Simulation summary

Formula  Symmetry  System  Method  Remark  Result
am-HfO2 with a surface F concentration of 6.7 at./nm²  -  surface Hf atom (bonded to 5 O and F, and to N of the adsorbate; 3.4 Å below the adsorbate-free surface's top heavy atom) beside intact adsorbed trisilylamine, coverage 0.84 per nm²  r2SCAN ΔSCF on r2SCAN+rVV10 geometries  its lab check passed, but had no case like this; one small patch, and a learned potential made the glass; the surface is metastable, as it has a lower form; its calibration, in a metal, may not carry over; less sure for a transition metal in a compound  binding energy Eb of the hafnium 4f7/2 level with respect to the vacuum level of the surface without adsorbates (calibrated to one measured line) 22.39 eV
monolayer of NbOI2-structured NbOClI with its Cl above and its I below  -  uniform polarization reversal at fixed lattice, at the transition state  r2SCAN+rVV10  not checked against measurements  shortest Nb-O bond distance (Nb coordination number 6) 1.83 Å; longest Nb-O distance for 6-coordinate Nb 2.05 Å; shortest Nb-Cl bond distance (Nb coordination number 6) 2.46 Å; longest Nb-Cl distance for 6-coordinate Nb 2.59 Å; shortest Nb-I bond distance (Nb coordination number 6) 2.75 Å; longest Nb-I distance for 6-coordinate Nb 2.86 Å
copper  Fm-3m  substitutional Co-Ti pair (both on Cu sites), 108-site supercell  PBEsol on rescaled r2SCAN geometries  the same calculation in r2SCAN missed its lab check on indium's pairs in Cu and Ag; the functionals find different magnetic states  E_bind for the most energetically favourable geometry found (positive if bound) 0.461 eV
Ir at the coincidence interface of Cu(111) with Ru(0001)  -  one solute atom per 0.72 nm², matched at 13:12 surface cells, rotated by 16.1°, Ru strained by -2.7% and -2.7%  DFT (r2SCAN)  not checked against measurements; an idealized interface, with no sites tried inside the Ru  solute binding energy at the most stable site relative to a substitutional site in bulk Cu, negative if bound -0.17 eV
As dangling bond (backed by one As, one Ga and one In) with added SH near the interface of Al2O3 on As-terminated In0.5Ga0.5As(001)  -  1.3 Å into the In0.5Ga0.5As from interface 2, the lower As-terminated (001) face of In0.5Ga0.5As against Al2O3  hybrid DFT (HSE06)  one site in one model; the site was built around H, so may be tight; a lower structure may be missing; the passivant also bonds to other atoms; a nearby site is lower; a lower state of another sort isn't counted; not checked against measurements  passivation reaction energy (negative if exothermic) exchanging atoms with orthorhombic S8 and H2 molecules (Fermi level at mid-gap of In0.5Ga0.5As) -0.30 eV; ΔE_pass for H2S → 1/2 H2 passivation (exothermic < 0), EF at midgap of In0.5Ga0.5As 0.12 eV
solid Sr(C9H10BN6)2 (C9H10BN6 has SMILES c1cnn([BH-](n2cccn2)n2cccn2)c1)  -  molecular crystal, space group P21/c, 4 formula units per primitive cell  rev-vdW-DF2  this method missed its lab check on differences between like compounds  ZPE correction to the sublimation energy -4.8 kJ/mol
sapphire (aluminum(III) oxide)  -  Ge_Al-Ge_Al pair, charge +1, spin 1/2, about C3 symmetry, nucleus: Al with 6 O at 1.83 to 2.01 Å, 3.7 Å from the atom with the most spin, mean of 3 alike  r2SCAN on HSE06 geometries  this charge is never the stable one; the isotropic part lacks core polarization  isotropic ²⁷Al HFCC 5.78 MHz; ²⁷Al anisotropic hyperfine constant b (A∥ = a + 2b) 0.61 MHz
zirconium disilicide  Cmcm  vacancy-mediated migration of copper, on Zr's site, paired with a vacancy of Zr, axes c < a < b  DFT (r2SCAN)  this method missed its lab check  Ea for diffusion at constant cv 3.24 eV
amorphous oxide with a metal composition of In:Ga:Zn = 3:2:1  -  Zn atom (neighbours O at 1.98, 1.98, 1.99, 2.05 and 2.29 Å; nearest metal Ga at 2.93 Å), defect-free, quenched sample 5  DFT (r2SCAN)  not checked against measurements; a learned potential made the glass  initial-state Zn 1s core-level binding energy shift relative to the Zn average in the defect-free film -0.18 eV
(101) surface of α-cristobalite SiO2 with 4.9 Q³ silanols/nm²  -  band of the bend of OH bonded to Si (the higher in wavenumber of 2 such; one mode per cell) at the reacting site before the step Hf-O-H* + AlMe3 → Hf-O-AlMe2* + CH4 (earlier: HfCl4 binds at O-H and loses Cl as HCl, then H2O replaces the grafted group's Cl with OH, releasing HCl (three times)), 1.6 nm² cell  rev-vdW-DF2  not checked against measurements  IR intensity per cell with the field normal to the surface 31 km/mol
SiH3CH3 adsorbed on Co/Si-terminated CoSi(100) precovered with 0.6 iPr-dad per nm²  -  1.56 nm² cell, iPr-dad: 1,4-diisopropyl-1,4-diazabutadiene  r2SCAN+rVV10//rev-vdW-DF2  the same calculation in rev-vdW-DF2 missed its lab check on clean surfaces; the energy of spin polarization is rev-vdW-DF2's; an adsorbed state may be short-lived; it may split as it lands; the slab's lower magnetic state isn't used  Ead (negative = bound) -1.45 eV
SiO2-on-Si3N4 structure  -  N atom (bonded to 1 H at 1.01 Å and 2 Si at 1.71 to 1.75 Å; 5.1 Å from the defect's centre; 2.9 Å into the amorphous Si3N4 from the other interface) at an N vacancy (charge 0; spin moment 1 μB; 5.8 Å into the amorphous Si3N4 from the interface) in a stack  r2SCAN ΔSCF on HSE06 geometries  atoms' shifts narrowly missed their lab check; one small model of the interface; the mean of any spin-split line; atoms move off their sites; a lower structure may be missing  ΔEB(N 1s) relative to the same atom in the defect-free system 0.12 eV
ruthenium monoaluminide  Pm-3m  Ca_Al  RPBE on r2SCAN geometries  not checked against measurements  solution energy of Ca relative to bulk Ca and bulk Al 3.60 eV
ordered Ga0.25Al0.75P  P-43m  Fe_i, an ordered alloy  r2SCAN with HSE06 band edges  a lower state may be missing; less sure for a partly filled d or f shell  charge-state transition level (2+/+) referenced to the VBM 0.54 eV; charge-state transition level (2+/+) under the CBM 1.76 eV; charge-state transition level (+/0) referenced to the VBM 1.59 eV; charge-state transition level (+/0) under the CBM 0.72 eV
amorphous gallium-zinc oxide (2:1 Ga:Zn)  -  O atom (bonded to 3 Ga; 3.29 Å from the defect) at an O vacancy (charge 0; the missing O was bonded to 2 Ga and 1 Zn; nearest metals Ga at 1.4 Å, Zn at 1.7 Å, Ga at 1.8 Å, Zn at 3.3 Å and Ga at 3.5 Å)  DFT (r2SCAN)  such values missed their lab check; a learned potential made the glass  ¹⁷O NMR quadrupolar coupling parameter C_Q 5.06 MHz; ηQ 0.59
isolated N adatom on Re(0001)  -  -  DFT-PBEsol  the same calculation in r2SCAN+rVV10 missed its lab check on barriers  adatom migration barrier for hopping in the most favourable direction 0.629 eV
Si3H8* + F* → SiH3SiH2SiH2* + HF* on Si-terminated tetragonal WSi2(112) at a precoverage of 14.5 F/nm²  -  1.24 nm² cell  harmonic transition-state theory on RPBE//rev-vdW-DF2  the surface itself rearranges; the layer rearranges into a lower form than its reference; the layer rearranges into a higher form than its reference, and a lower one may exist; the layer has a lower arrangement that the search missed; may include a further rebuilding of the surface  log10 of the backward rate constant in site⁻¹ s⁻¹ at 300 °C and unit coverages -4.6
Cl atom replacing Si at the coincident-lattice interface between tetragonal MoSi2(110) and the (001) face of TiN  -  one solute atom per 1.06 nm², matched at 6:12 surface cells, rotated by 1.7°, TiN strained by 2.7% and -3.8%  DFT-PBEsol  not checked against measurements; an idealized interface, with no sites tried inside the TiN  energy of the solute at its most stable segregation site minus that on a substitutional site in bulk MoSi2 -2.25 eV
gas-phase abstraction Mo((CH3)3CN)2Cl2 + SiH3 → Mo((CH3)3CN)2Cl + SiH3Cl  -  -  PW6B95-D3(BJ)//ωB97X-D3(BJ)  the same calculation in ωB97M-V missed its lab check on transition metals' reaction enthalpies  heat of reaction ΔH at 298 K -44.6 kJ/mol
amorphous oxide with a metal composition of In:Ga:Zn = 2:1:3  -  Zn atom (bonded to 4 O; 3.85 Å from the defect) at an O vacancy holding two H (charge 0; as two H on metals; the missing O was bonded to 4 In; nearest metals In at 2.2 Å, In at 2.3 Å, In at 2.4 Å, In at 2.8 Å and Zn at 3.0 Å)  DFT (r2SCAN)  such values missed their lab check; a learned potential made the glass  C_Q(⁶⁷Zn) -13.9 MHz; ηQ 0.45
zirconium(IV) carbide  Fm-3m  vacancy-mediated migration of indium, on C's site, paired with a vacancy of C, rich limits set by the pure elements or spontaneous vacancies, ignoring other compounds  optB86b-vdW on r2SCAN geometries  the same calculation in r2SCAN missed its lab check; diffusion in real samples may be far faster  activation energy of diffusion with equilibrium vacancies, Zr-rich 3.32 eV; activation energy of diffusion with equilibrium vacancies, C-rich 4.51 eV
Si(100)-(2×1), with one Cl on each dimer atom  -  etch step (*O)2(*SiCl)SiCl + Cl2(g) → (*O)2SiCl2 + *SiCl2 (Cl2 breaking the Si-Si dimer bond; O inserted in two of its back bonds), 1.18 nm² cell  transition-state theory on HSE06-D3(BJ)//r2SCAN+rVV10 with a CCSD(T) cluster correction  r2SCAN+rVV10 missed its lab check on barriers; a lower path may exist  log₁₀ of the barrier-crossing rate (s⁻¹ per free site) from the gas phase at 25 °C and 1 Torr -16.0; log₁₀ of the barrier-crossing rate (s⁻¹ per free site) from the gas phase at 250 °C and 1 Torr -8.1; log₁₀ of the barrier-crossing rate (s⁻¹ per free site) from the gas phase at 600 °C and 1 Torr -3.8; log10 k (k in s⁻¹, reaction from the adsorbed state, 25 °C) -9.0; log10 k (k in s⁻¹, reaction from the adsorbed state, 250 °C) -0.3
one selenium atom on suspended defect-free monolayer 1H-WS2  -  -  rev-vdW-DF2 on r2SCAN+rVV10 geometries  barely checked against measurements  E_ads at the preferred site (vs. isolated atom, > 0 if bound) 1.50 eV
Zn-alloyed CaTiO3 perovskite with 1 Zn on the Ca sublattice per 8 formula units  -  stress-free, space group Pm, pseudocubic axes a ≤ b ≤ c  DFT-PBEsol  the same calculation in PBEsol on the r2SCAN+rVV10 structure missed its lab check  electronic contribution to the permittivity along a 6.19; relative permittivity at optical frequencies for E ∥ b 6.12; ε∞ along c 5.71
CH2 on N's site in free-standing monolayer h-BN  -  -  dielectric-dependent range-separated hybrid r2SCAN  the same atoms are lower as another defect; the conduction band edge is a weakly bound state; such values missed their lab check  charge-state transition level (+/0) under the CBM 3.94 eV; charge-state transition level (0/-) under the CBM 3.83 eV
Mo(110)/wz-Al0.75Y0.25N(0001)/Mo(110) heterostructure under short-circuit conditions  -  8 cation planes thick, ordered alloy with zigzag chains of the rarer cation, bcc Mo strained to fit the film, single domain, planes counted from the interface that the polarization points away from  r2SCAN+rVV10  not checked against measurements; the electrode is strained by up to 5.1%; an interface reacted  LDOS at EF (cation plane 7) 0.023 per eV per cation; LDOS at EF (cation plane 8) 0.086 per eV per cation
amorphous Ga2O3  -  O atom (bonded to 3 Ga; 3.14 Å from the defect) at an O vacancy holding one H (charge +1; as H on metal; the missing O was bonded to 3 Ga; nearest metals Ga at 2.0 Å, Ga at 2.0 Å, Ga at 2.2 Å, Ga at 3.1 Å and Ga at 3.3 Å)  DFT (r2SCAN)  not checked against measurements; a learned potential made the glass; without the cell's charged background, about 0.2 eV higher per unit of positive charge; with the core hole its sign may differ  initial-state O 1s core-level binding energy shift relative to the O average in the defect-free film 0.26 eV; O 1s binding energy shift in the initial-state approximation, relative to the same atom without the defect 0.12 eV
IM2 in aqueous acid hydrolysis (H3O⁺) of the Si–O bond of the SiO2 model cluster Si(OH)2F–OSi(OH)3  -  4 further explicit waters, etchant at 1 mol/L, associative path; at this point: adduct  ωB97M-V/SMD//B3LYP-D4  -  Si-O WBO (bond to leaving group) 0.55; IAO partial charge of the central Si 1.93 e; intrinsic atomic orbital (IAO) charge of the departing oxygen -1.05 e
Al-on-Si substitution near the SiO2/polar Al0.25Ga0.75N interfaces  -  5.7 Å into the amorphous SiO2 from interface 2, the N face, (000-1), of Al0.25Ga0.75N against SiO2, at a site bonded to 4 O  hybrid DFT (HSE06)  one site in one model; a metastable level; this method missed its lab check  E(+1/0) − EV, with EV of Al0.25Ga0.75N 0.45 eV; (+1/0) charge transition level below the CBM of Al0.25Ga0.75N 3.27 eV; +1/0 CTL referenced to the VBM of amorphous SiO2 1.28 eV; Ec − E(+1/0), amorphous SiO2 6.20 eV
amorphous oxide with a metal composition of In:Ga:Zn = 2:3:1  -  O atom (bonded to 3 In and 1 Zn; 3.14 Å from the defect) at an O vacancy (charge +2; the missing O was bonded to 1 In and 2 Ga; nearest metals Ga at 2.4 Å, In at 2.5 Å, Ga at 3.4 Å, In at 3.4 Å and Ga at 3.4 Å)  LAK on r2SCAN geometries  such values missed their lab check; a learned potential made the glass; includes a lasting rearrangement of the glass  ¹⁷O NMR quadrupolar coupling parameter C_Q -2.89 MHz
GaN(10-10), with one F on each top Ga and one H on each top N  -  recoil ejection of NH from the surface, kick along the outward normal to the group NH as a whole, which has 3 N-Ga bonds to the surface and whose N lies 1.60 Å below the highest atom, 0.99 nm² cell at 0 K  RPBE on r2SCAN geometries  not checked against measurements  single-point removal energy of neutral NH with no geometry optimization 5.87 eV
gas-phase transition state leading from NiCl2 and CH3CH2I to the oxidative-addition product Ni(C2H5)Cl2I  -  triplet path  ωB97X-D3(BJ)  -  bond-breaking C···I distance 2.81 Å; bond order (Mayer) of the C–I bond undergoing cleavage 0.36; r_Ni–C (forming bond) 2.14 Å; Mayer bond order (MBO) of the Ni–C bond being formed 0.53; r_Ni–I (forming bond) 2.42 Å; Mayer bond order (MBO) of the Ni–I bond being formed 0.94